{"formula": "cubic calcium thorium germanide Ca2Th2Ge3", "sg": "P213, No. 198", "case": "NM calculation", "xc": "DFT (r2SCAN)", "mass density [g/cm³]": 6.69, "E_coh per atom [eV/atom]": 4.71}
{"formula": "monoclinic copper manganese chromium oxide CuMn2CrO6", "sg": "C2/m, No. 12", "xc": "r2SCAN+U", "mass density [g/cm³]": 4.33, "signed distance to the hull of all other phases (positive above) [meV atom⁻¹]": 72}
{"formula": "tetragonal TaSiTe", "sg": "P4/nmm, No. 129", "xc": "r2SCAN+rVV10", "mass density [g/cm³]": 8.88, "signed distance to the hull of all other phases (positive above) [meV atom⁻¹]": 57, "E_coh per atom [eV/atom]": 5.65, "DOS at E_F [per eV per atom]": 0.39}
{"formula": "BaCeO3", "sg": "Pnma", "xc": "DFT (r2SCAN)", "mass density [g/cm³]": 6.30, "signed distance to the hull of all other phases (positive above) [meV atom⁻¹]": -39, "E_coh per atom [eV/atom]": 6.33, "experimental value": "density 6.355 g/cm³ (perovskite type, X-ray cell volume)"}
{"formula": "orthorhombic Be4Se3S", "sg": "Pmn21, No. 31", "xc": "DFT (r2SCAN)", "mass density [g/cm³]": 3.84, "signed distance to the hull of all other phases (positive above) [meV atom⁻¹]": 14, "E_coh per atom [eV/atom]": 4.21}
{"formula": "Hf3Os2Au2", "sg": "R3", "xc": "DFT (r2SCAN)", "mass density [g/cm³]": 17.45, "signed distance to the hull of all other phases (positive above) [meV atom⁻¹]": 217, "E_coh per atom [eV/atom]": 6.52, "DOS at E_F [per eV per atom]": 0.50}
{"formula": "rhombohedral chromium molybdenum sulfide CrMo7S14", "sg": "R3, No. 146", "xc": "r2SCAN+rVV10", "mass density [g/cm³]": 4.94, "signed distance to the hull of all other phases (positive above) [meV atom⁻¹]": 74, "E_coh per atom [eV/atom]": 4.93, "DOS at E_F [per eV per atom]": 0.27}
{"formula": "Zr2WC3", "sg": "C2/m", "xc": "DFT (r2SCAN)", "mass density [g/cm³]": 9.32, "signed distance to the hull of all other phases (positive above) [meV atom⁻¹]": 78, "E_coh per atom [eV/atom]": 7.68, "DOS at E_F [per eV per atom]": 0.29}
{"formula": "monoclinic Ti5Fe2MgLi2N10", "sg": "Cm, No. 8", "xc": "DFT (r2SCAN)", "mass density [g/cm³]": 4.65, "signed distance to the hull of all other phases (positive above) [meV atom⁻¹]": 80, "E_coh per atom [eV/atom]": 5.51, "DOS at E_F [per eV per atom]": 0.04}
{"formula": "cubic PbZn2Si6As8", "sg": "P4332, No. 212", "xc": "DFT (r2SCAN)", "mass density [g/cm³]": 4.59, "signed distance to the hull of all other phases (positive above) [meV atom⁻¹]": 24, "E_coh per atom [eV/atom]": 3.50}
{"formula": "orthorhombic Pd2GeP", "sg": "Pmc21, No. 26", "xc": "DFT (r2SCAN)", "mass density [g/cm³]": 8.34, "signed distance to the hull of all other phases (positive above) [meV atom⁻¹]": 148, "E_coh per atom [eV/atom]": 4.20, "DOS at E_F [per eV per atom]": 0.43}
{"formula": "monoclinic GaSc15Zn7RaO32", "sg": "Cm, No. 8", "xc": "r2SCANh", "mass density [g/cm³]": 4.74, "signed distance to the hull of all other phases (positive above) [meV atom⁻¹]": 76}
{"formula": "tetragonal potassium strontium telluride K2Sr8Te9", "sg": "P4/nmm, No. 129", "xc": "vdW-DF-cx", "mass density [g/cm³]": 4.58, "signed distance to the hull of all other phases (positive above) [meV atom⁻¹]": 34}
{"formula": "TaGa3", "sg": "I4/mmm", "xc": "DFT (r2SCAN)", "mass density [g/cm³]": 10.41, "signed distance to the hull of all other phases (positive above) [meV atom⁻¹]": 5, "E_coh per atom [eV/atom]": 4.32, "DOS at E_F [per eV per atom]": 0.16}
{"formula": "CoRuAs", "sg": "P-62m", "xc": "DFT (r2SCAN)", "mass density [g/cm³]": 10.05, "signed distance to the hull of all other phases (positive above) [meV atom⁻¹]": 153, "E_coh per atom [eV/atom]": 4.70, "DOS at E_F [per eV per atom]": 0.51}
{"formula": "Pd3Se6S2", "sg": "R-3", "xc": "r2SCAN+rVV10", "mass density [g/cm³]": 6.43, "signed distance to the hull of all other phases (positive above) [meV atom⁻¹]": 23, "E_coh per atom [eV/atom]": 3.49, "DOS at E_F [per eV per atom]": 0.38}